DFT results

RhCo [#164] / PET-OMat-S (machine-learned potential) / ΔH_f: 0.04 eV/atom
Ga3N2P [#146] / LAK / theoretical min. direct gap: 0.888 eV